We ran ωB97X-D3(BJ) on the reactant complex of the gas-phase abstraction CuI + SiCl3 → Cu + SiCl3I (doublet spin state) and found that its distance between the Cu and I atoms whose bond is broken in the reaction is 2.38 Å, its Cu-I Mayer bond order (bond broken by the reaction) is 1.09, its Si-I internuclear distance for the bond formed in going from reactants to products is 4.24 Å and its MBO(Si–I) for the bond formed during the reaction is 0.08.